DFT-HSE06 run on Al2O3 on In-terminated InP(001), P atom (bonded to 1 P at 2.16 Å and 3 In at 2.48 to 2.70 Å; bonded to the added P; 2.4 Å into the InP from the interface) at P on In's site (charge +2; 0.4 Å into the InP from the interface) in a stack (remark: one small model of the interface; includes a wider rearrangement of the stack; atoms move off their sites) finished: ground-state intrinsic atomic orbital (IAO) charge on the phosphorus atom = -0.28 e